Bi2OS2 [P4/nmm, no. 129]; r2SCAN+D4; enthalpy of formation: -0.78 eV atom⁻¹
Hf2Ba3O7 [I4/mmm, no. 139]; r2SCAN+rVV10; enthalpy of formation: -3.59 eV atom⁻¹
AlFe4Ti2SiH [Pmmm, no. 47]; PBEsol; enthalpy of formation: -0.55 eV atom⁻¹
Rh3Ni2Si3 [Pbam, no. 55]; r²SCAN; enthalpy of formation: -0.64 eV atom⁻¹